Simulation summary

According to rev-vdW-DF2, a (100) slab of MnP-type iridium monosilicide (film thickness 11.1 Å) has an electronic density of states near the Fermi level (within about 0.2 eV) of 0.612 states/eV per atom.

At the MACE-MPA-0 (machine-learned potential) level, a (001) slab of cobalt arsenide (Pnma) (film thickness 5.9 Å) shows a surface energy γ of 1.10 J/m².

At the PBEsol level, Sn3Si (P-4m2) shows a B0 of 49 GPa.

According to PBE, the (100) surface of Na3VO4 (I-42m) (7.5 Å film) (remark: doubtful: it includes the strain energy of another functional's geometry) has a surface energy γ of 0.83 J/m².

According to PET-OMat-S (machine-learned potential), a (11-20) slab of RhCo (R-3m) (film thickness 7.8 Å) has a surface energy γ of 2.26 J/m².

At the PET-OMat-S (machine-learned potential) level, HfNbTa6Si8 (Amm2) shows a B0 of 167 GPa.

According to PBEsol, the neutral point defect V_C in ZrNbCN (P4/mmm) (32-atom supercell, referenced to the pure elements) has a formation energy of 0.24 eV.

According to PBEsol, a (010) slab of Sc4AlGaN6 (C2/m) (film thickness 13.8 Å) has a surface energy γ of 2.75 J/m².

At the PBEsol level, a (11-20) slab of SiSn (P3m1) (film thickness: 8.5 Å, termination: H) shows a conduction band minimum below the vacuum level of 3.44 eV.

According to PET-OMat-S (machine-learned potential), the neutral point defect V_I in Li2HgI4 (P-42m) (28-atom supercell, referenced to the pure elements) has a formation energy of 1.74 eV.

At the r2SCAN level, Mg4AsBrCl4 (Amm2) shows an average distance d_avg from Br to the 3 nearest atoms of 2.686 Å.

At the PET-OMat-S (machine-learned potential) level, the point defect Hf_Zr (site 2 of 2) in ZrTaC2 (P-3m1) (1 of 9 replaced) shows a substitution energy of -0.21 eV.

According to r2SCAN, the neutral point defect W_i in ε-tungsten semicarbide (supercell of 27 atoms) has a maximum change in position of a host atom of 1.537 Å.

According to HSE06, a (100) slab of BaZnAsF (P4/nmm) (film thickness 8.4 Å) has a conduction band minimum below the vacuum level of 2.23 eV.

According to PET-OMat-S (machine-learned potential), YPtCd (I4mm) has a frequency of the lowest Γ-point optical mode (negative values denote imaginary frequencies) of 80.56 cm^-1.

According to PBEsol, GeSi5N8 (Pm) has a me* of 0.47 m_e.

At the PET-OMat-S (machine-learned potential) level, Pt6Se5STe6 (P31m) (remark: doubtful: it includes the strain energy of another functional's geometry) shows a formation energy per atom of -0.37 eV per atom.

According to r2SCAN, a neutral N vacancy (next to 6 Y) in Y2ScAlN4 (R3m) (32-atom cell, from the pure elements) has a formation energy of 4.39 eV.

According to LDA, scandia (R-3c) has a calculated maximum bandgap in the neighbourhood of the Fermi energy of 4.190 eV and a calculated E_LUMO − E_HOMO of 4.190 eV. In the lab, Sc2O3 (Ia-3) shows a band gap of 5.7 eV.

At the AM05 level, ScVMnCo (P4mm) (remark: doubtful) shows an electronic density of states near the Fermi level (within about 0.2 eV) of 0.441 states/eV per atom and a ⟨vF⟩ of 2.334 10⁵ m/s.

At the PBE level, Si3As4 (P-43m) shows a longitudinal sound velocity vl (polycrystalline) of 5.140 km/s, an isotropic aggregate VS of 3.046 km/s and a θD from the mean sound velocity of 357.6 K.

According to PBEsol, L10 silver antimony telluride has an electronic density of states near the Fermi level (within about 0.4 eV) of 0.419 states/eV per atom.

At the r2SCAN level, CsKAgSbCl6 (F-43m) (remark: doubtful: it includes the strain energy of another functional's geometry) shows a formation energy per atom of -1.47 eV per atom.

At the PET-OMat-S+D3(BJ) (machine-learned potential) level, Al5GaAs4Sb2 (P1) shows a Hill shear modulus of 35.55 GPa, a VRH Young's modulus of 90.28 GPa, an ω_max(Γ) of the simulation cell of 358.4 cm^-1 and a formation energy referenced to the Imm2 phases of Ga3As2Sb and Al3As2Sb of 2.776 meV/atom.